Simulation summary

rhombohedral ordered In$_{0.5}$Al$_{0.5}$P$_{0.5}$As$_{0.5}$ (space group R3m, #160), +6.75% shear, axes [1$\bar{1}$00] and [0001] | GGA-PBE | average distance from each atom to its closest neighbor 2.493 Å | shortest center-to-vertex distance in the P coordination polyhedron 2.462 Å | longest P bond length in the first coordination shell 2.582 Å